We ran GGA-PBEsol on a (11-20) slab of Ag2BrI [R3m] (thickness t = 4.5 Å) and found that its mean distance to the nearest neighbour is 2.620 Å, its distance between the film's outermost nuclei is 2.995 Å and its shortest distance between two atoms is 2.579 Å. We ran GGA-PBEsol on a (100) slab of ZnNaSb [P4/nmm] (thickness t = 6.6 Å) and found that its mean distance to the nearest neighbour is 2.807 Å, its distance between the film's outermost nuclei is 4.914 Å and its shortest distance between two atoms is 2.589 Å. We ran GGA-PBEsol on the (100) surface of InGaTe5 [I-4] (11.9 Å film) and found that its mean distance to the nearest neighbour is 2.693 Å, its distance between the film's outermost nuclei is 10.77 Å and its shortest distance between two atoms is 2.585 Å. We ran GGA-PBEsol on a (100) slab of In5P3As2 [I-4m2] (thickness t = 4.2 Å) and found that its mean distance to the nearest neighbour is 2.513 Å, its distance between the film's outermost nuclei is 2.917 Å and its shortest distance between two atoms is 2.482 Å.